{"compound": "Hf-Ti-Ni-Sn compound HfTiNi2Sn2", "space_group": "Pmn2_1, No. 31", "system": "Bi on the Sn site (next to 4 Hf, 4 Ni and 2 Ti), 1 in 8", "method": "r²SCAN+SOC", "remark": "doubtful: it includes the strain energy of another functional's geometry", "substitution energy [eV]": 1.08}
{"compound": "Hg2S2Se3Zn3", "space_group": "Cm, No. 8", "system": "Al on the Hg site (next to 3 S and 1 Se), 1 in 6", "method": "PBEsol", "substitution energy [eV]": -1.18}